Calculated properties

Al₆Rh₆SiGe₂ (R-3, rhombohedral) was studied in MS0 (remark: doubtful: it includes the strain energy of another functional's geometry), where its alloy formation enthalpy from the P-3m1 parent compounds Rh₂Al₂Si and Rh₂Al₂Ge equals 0.229 meV/atom.